Computed values

At the vdW-DF2 level, Se substituting for Te (4-fold site) in Tl2Te3 [C2/m] (1 in 18) (remark: doubtful) shows an energy of substitution of 0.13 eV.

According to HSE06, monoclinic SnPtS3Se [C2/m, No. 12] has a computed largest gap near EF of 1.573 eV and a computed E_LUMO − E_HOMO of 1.573 eV.